Simulation summary

1. MnAg3Au4 (I4/mmm, tetragonal): r2SCAN average volume per atom 17.1 Å³/atom
2. PbO2 (I41/amd): HSE06 calculated energy band gap 0.66 eV; vs observed: PbO2 (β, P42/mnm): optical gap 1.7 eV
3. ordered SrGe0.25Si0.75 (Pmm2, orthorhombic): r2SCAN formation energy from the elements -0.59 eV per atom
4. Sr3(BO3)P (P63/mmc, hexagonal): r²SCAN shifted to the HSE06 gap static index of refraction (electronic only) 2.11, electronic dielectric constant 4.43, 589 nm refractive index 2.24, long-wavelength birefringence 0.073, birefringence (λ = 589 nm) 0.112, Vd 10